Computed values

Crystal  Symmetry  Method  Formation energy [eV per atom]
Ra2SrIrO6  No. 225  r²SCAN  -2.27